{"formula": "LaNi4Cu", "sg": "P-6m2", "case": "(10-10) surface plane", "xc": "r2SCAN", "surface energy σ [J m⁻²]": 1.72}
{"formula": "TlBrF", "sg": "P4/mbm", "case": "(001) surface plane", "xc": "r2SCAN+rVV10", "remark": "perhaps lowered by a distortion", "surface energy σ [J m⁻²]": 0.26}